- COOH on Mo(321) precovered with 1.2 ethylbenzene molecules per nm², 1.67 nm² cell, PhEt: ethylbenzene: RPBE//rev-vdW-DF2 (remark: the same calculation in rev-vdW-DF2 missed its lab check on clean surfaces; the clean surface's cell may differ in width) change in adsorption energy relative to the clean surface (positive = weaker binding) -0.03 eV
- rutile TiO2 with 3 P for Ti and 1 Li for Ti in 16 formula units, lowest arrangement found, stress-free, space group P1, the ideal rutile cell's axes a ≤ b: r2SCAN+rVV10 (remark: not checked against measurements; the rutile cell can't hold a distortion that may lower it; the cell is polar, so this may be a frozen ferroelectric's response; undoped rutile TiO2 comes out much too soft; includes local shifts around the defects) polarization P from ionic displacements and formal charges 39.0 μC cm⁻²
- cubic copper (No. 225), one bromine atom captured by a single vacancy, vacancies in equilibrium, under 1 bar of Br2, if no compound forms: r2SCAN+rVV10 on rescaled r2SCAN geometries (remark: not checked against measurements) log₁₀ solubility of Br (Br/host atomic ratio) at 100 °C -33.1, log₁₀ solubility of Br (Br/host atomic ratio) at 400 °C -20.1, log₁₀ solubility of Br (Br/host atomic ratio) at 800 °C -14.1
- aqueous acid–base equilibrium [TiO(C2H3O2)2(H2O)2] ⇌ H⁺ + [Ti(C2H3O2)2(OH)3]⁻, ligand, in any protonation state: acetate: ωB97M-V/SMD//B3LYP-D4 with 12 explicit outer waters plus a DLPNO-CCSD(T) correction found without them (remark: the same calculation in ωB97M-V/SMD missed its lab check; the method's mean absolute error on like measurements is 1.9 log units) pK_a at 25 °C 12.9
- α-aluminum oxide, Ir_i, charge 0, spin 1/2, about C1 symmetry, nucleus: O with 3 Al at 1.84 to 1.88 Å and 1 Ir at 2.01 Å, 2.01 Å from the atom with the most spin: HSE06 (remark: this charge is never the stable one) smallest-magnitude principal value of the ¹⁷O hyperfine tensor -15.7 MHz, ¹⁷O A-tensor eigenvalue of intermediate magnitude -16.6 MHz, ¹⁷O HFC principal value A_ii (greatest in magnitude) -49.2 MHz, core-polarisation term of the isotropic ¹⁷O HFCC 7.42 MHz
- symmetric [1-210] tilt GB on the (10-15) plane in hcp Ti: RPBE (remark: the same calculation in r2SCAN missed its lab check) grain boundary energy 0.833 J m⁻²
- cubic beryllium telluride (No. 216), in tension along [110], other stresses relaxed: RPBE tensile stress (true) at 15% extension 9.22 GPa, tensile stress (true) at 17.5% extension 9.87 GPa, tensile stress (true) at 20% extension 10.3 GPa, tensile stress (true) at 22.5% extension 10.6 GPa, tensile stress (true) at 25% extension 10.7 GPa, tensile stress (true) at 27.5% extension 10.7 GPa
- HfSiO4 (I41/amd), interstitial Pd: DD-RSH-CAM (remark: a lower state may be missing; less sure for a partly filled d or f shell; this method missed its lab check) (4+/3+) charge transition level above the VBM 1.27 eV, (4+/3+) charge transition level below the CBM 7.62 eV, (3+/2+) charge transition level above the VBM 1.99 eV, (3+/2+) charge transition level below the CBM 6.91 eV, (2+/+) charge transition level above the VBM 3.29 eV, (2+/+) charge transition level below the CBM 5.60 eV